Calculations on the Ba6SrZr(BO3)6 (11-20) surface [R-3, #148] with G0W0 from r2SCAN, with the vacuum from r2SCAN yield a G0W0 electron affinity of -1.49 eV and an IP (G0W0, most stable surface) of 5.52 eV.

With r2SCAN+rVV10, we obtain for LiZnCl3 [Cmc21, #36] a magnetization M of 0.0 μ_B/atom.